Compound  Symmetry  System  Functional  Remark  Result
ordered InSe₀.₅S₀.₅  -  2D sheet, in-plane εxx = εyy = +1%  HSE03  doubtful  E_vac − E_CBM 4.6 eV
GeBi₂STe₃  -  2D sheet, in-plane uniaxial ε = +4.5%, ⊥ shortest lattice translation  DFT-LDA  doubtful  valence band maximum below the vacuum level 5.6 eV
Zr₃GeO₈  I-42m, tetragonal  -  DFT (PBEsol)  -  calculated direct band gap 4.059 eV
tetragonal PbTiO₃  P4mm, tetragonal  (110)-plane biaxial strain: -2%  hybrid DFT (HSE06)  -  calculated direct band gap 3.529 eV